DFT results

1. AgLuSe$_2$ (P-42$_1$m, #113): HSE06 hybrid DFT computed least direct gap 1.88 eV